{"formula": "Sn-doped Σ5 (210)[001] symmetric tilt grain boundary in fcc Rh", "case": "substituting for Rh, 1.24 solute atoms per nm²", "xc": "r2SCAN meta-GGA", "shortest Sn-Rh distance [Å]": 2.82, "Bader charge of the Sn solute [e]": 0.78, "expansion normal to the boundary, relative to the clean one [Å]": 0.05}